Crystal  Case  Theory  Remark  Harmonic wavenumber [cm-1]  Harmonic wavenumber (³⁰Si in place of ²⁸Si at a Si 1.50 Å from the defect's H) [cm-1]
diamond cubic Si  defect pair of a substitutional zinc dopant and a hydrogen interstitial (Zn(Si)–H(i)), charge -1, Cs symmetry, local vibrational mode: the 2nd highest of 2  DFT (r2SCAN)  less sure, as it changed much in a smaller cell  678  675